Calculated properties

Q: What does revPBE give for the point defect Se_B in hexagonal HfB2 (1 in 16)?
A: The DOS within ~0.4 eV of EF is 0.244 states/eV per atom.

Q: What does GGA-PBE give for a neutral Si vacancy (site 2 of 4) in Sn2Si4C3Ge3 in P3m1 (36-atom cell)?
A: The DOS within ~0.4 eV of EF is 0.179 states/eV per atom.

Task: estimate the LDA result for the point defect Ge_Al (next to 3 N) in ordered In1.5Al1.5N2P in #156 (16.7% Ge).
Answer: DOS within ~0.4 eV of EF 0.123 states/eV per atom

Task: estimate the GGA-PBE result for ordered Hf0.4Zr0.4Ti0.2N in #160.
Answer: DOS within ~0.4 eV of EF 0.327 states/eV per atom

Task: estimate the GGA-PBEsol result for Hg substituting for Ag in AgInSe2 in P4/nmm (1 in 8).
Answer: DOS within ~0.4 eV of EF 0.290 states/eV per atom

Task: estimate the GGA-PBE result for the point defect Hg_Mg in Mg2Al5 in #139 (1 in 10).
Answer: DOS within ~0.4 eV of EF 0.363 states/eV per atom

Q: What does PBE+rVV10L give for NiAl7 in Fmmm?
A: The DOS within ~0.4 eV of EF is 0.380 states/eV per atom.

Q: What does MS2 give for PbSiGe2 in #160?
A: The DOS within ~0.4 eV of EF is 0.133 states/eV per atom.